DFT results

When HgCd3O4 (Pmmm) (+3% uniaxial strain along [010], other dimensions held) is calculated with r²SCAN+D3(BJ)+SOC, the E_strain is 6.910 meV per atom and the axial stress under uniaxial loading (tensile positive) is 5.323 GPa. When orthorhombic InGa3As4 (indium gallium arsenide) (Pmm2, #25) ((010) in-plane biaxial strain of +0.5%) is calculated with PET-OMAD-S (machine-learned potential), the E_strain is 0.437 meV per atom and the average in-plane stress (σxx + σyy)/2 (tensile > 0) is 0.596 GPa. We ran r2SCAN on MgCdZnO3 (P3m1) (-0.5% biaxial strain in the (0001) plane) and found that its E_strain is 0.452 meV per atom and its average in-plane stress (σxx + σyy)/2 (tensile > 0) is -0.972 GPa. We ran MACE-MPA-0 (machine-learned potential) on rhombohedral RbCeS2 (rubidium cerium sulfide) (R-3m, #166) (under uniaxial strain of +2.4% in the [1-100] direction) and found that its E_strain is 2.894 meV per atom and its axial stress under uniaxial loading (tensile positive) is 1.296 GPa. We ran r2SCAN on monoclinic BS3Y (C2/m, #12) ((001) in-plane biaxial strain of +0.75%) and found that its E_strain is 0.887 meV per atom and its average in-plane stress (σxx + σyy)/2 (tensile > 0) is 1.034 GPa. When Sr3CaSe8 (P2) (+1.6% uniaxial strain along [001]) is calculated with PBEsol, the E_strain is 0.529 meV per atom and the axial stress under uniaxial loading (tensile positive) is 0.388 GPa. We ran r2SCAN on BeZnSe2 (P3m1) (-4.5% uniaxial strain along [0001], other dimensions held) and found that its E_strain is 21.99 meV per atom and its axial stress under uniaxial loading (tensile positive) is -7.953 GPa. When In4BSb5 (Imm2) (+1% biaxial strain in the (001) plane) is calculated with HSE06, the E_strain is 1.477 meV per atom and the average in-plane stress (σxx + σyy)/2 (tensile > 0) is 0.753 GPa. We ran r²SCAN+rVV10 on trigonal HfS3Se7Zr4 (P3m1, #156) (under uniaxial strain of +1% in the [11-20] direction) and found that its E_strain is 0.903 meV per atom and its axial stress under uniaxial loading (tensile positive) is 1.163 GPa. When B1 magnesium monoxide (under uniaxial strain of +0.8% in the [110] direction) is calculated with r2SCAN, the E_strain is 0.600 meV per atom and the axial stress under uniaxial loading (tensile positive) is 2.571 GPa. When monoclinic arsenic(III) selenide (P21/c, #14) (under uniaxial strain of -2% in the [001] direction) is calculated with LDA (remark: doubtful: it relaxed to a cell whose proportions differ from the given one's by over 8%), the E_strain is 2.631 meV per atom and the axial stress under uniaxial loading (tensile positive) is -1.836 GPa. We ran LDA on K2AgIrCl6 (P-3m1) (+1% uniaxial strain along [1-100]) and found that its E_strain is 0.172 meV per atom and its axial stress under uniaxial loading (tensile positive) is 0.289 GPa.